1. (10-10)-oriented BaIrGa2 surface (P63/mmc, No. 194), 3.7 Å thick layer: DFT (r2SCAN) (remark: doubtful) work function 3.21 eV
2. ordered W0.5Mo0.5S0.5Se1.5 (Pmc21, No. 26): HSE06+D3 theoretical smallest direct gap 1.846 eV
3. Fe5Co3Ni2 (C2/m): SCAN+rVV10 net moment 2.18 μB per atom
4. orthorhombic ZnGeN2 (Pna21), Au substituting for Zn, 1 in 8: r2SCAN+D3(BJ)-ATM (remark: doubtful: it includes the strain energy of another functional's geometry) substitution energy 4.46 eV
5. (110)-oriented Ge3C2 surface (Imm2, No. 44), 4.9 Å thick layer: DFT (PBEsol) surface energy 1.72 J/m²
6. Ca2Au3Bi (P6/mmm, No. 191), Zr dopant on a Ca site (next to 12 Au and 2 Ca), 1 of 12 replaced: DFT (r2SCAN) (remark: doubtful) density of states within about 0.4 eV of the Fermi level 0.330 states/eV per atom
7. LaTiNO2 (P1, No. 1), As dopant on an O site (site 6 of 8), 12.5% As-doped: hybrid DFT (HSE06) (remark: doubtful) theoretical widest gap near the Fermi level 0.729 eV, net spin moment of the cell 0.500 μB, largest spin moment on one atom 0.208 μB
8. Li4OBrCl (Cmcm, No. 63): hybrid DFT (HSE06) volume 14.1 Å³ per atom